Simulation summary

Within r²SCAN+rVV10, tetragonal V2Bi [I4/mmm] is found to have a maximum local magnetic moment of 1.53 Bohr magnetons, a saturation magnetisation μ_0M_s of 0.00 T and a spin polarization ratio at the Fermi energy (absolute value) of 0.00 %. Within r²SCAN+U, tetragonal Mn4SiO10 [P4_2/mnm] is found to have an average volume per atom of 9 Å³ per atom.